Computed values

Q: What does r²SCAN give for Au_Ni in cubic Laves phase HfNi2 (substitution level 1/16) (remark: doubtful: it includes the strain energy of another functional's geometry)?
A: The substitution energy is 0.49 eV.

Q: What does PBE+D3(BJ) give for a sheet of ordered NiS0.5Te0.5 in #160 (4-layer stack)?
A: The cleavage energy is 0.85 J/m2.

When AlN (P63mc) is measured, the ionisation energy is 9.5 eV (air-exposed epitaxial film, unchanged after sputter and anneal, synchrotron ARUPS).
Q: What does r²SCAN give for zinc-blende AlN(110) surface (thickness t = 6.2 Å)?
A: The ionization energy is 5.91 eV.

Q: What does rev-vdW-DF2 give for neutral V_Sn (site 2 of 2) in ordered Sn0.75Ge0.25O2 in #65 (calculated in a cell of 24 atoms)?
A: The net spin moment of the cell is 3.987 μB and the largest spin moment on one atom is 0.468 μB.